Simulation summary

ωB97M-V/SMD//B3LYP-D4 with no outer waters predicts that the aqueous conversion of [La(C2H5O7P2)(H2O)5] (distorted dodecahedral, singlet, ligand bound by 3 phosphoryl O, protonated at alcohol O and phosphoryl O) to [La(C2H5O7P2)(H2O)7] (tricapped trigonal prismatic, singlet, ligand bound by 2 phosphoryl O, protonated at alcohol O and phosphoryl O) (balanced by liquid water; ligand, in any protonation state: 1-hydroxyethane-1,1-diphosphonate) (remark: not checked against measurements) has a ΔG°(25 °C) of 16.5 kJ/mol.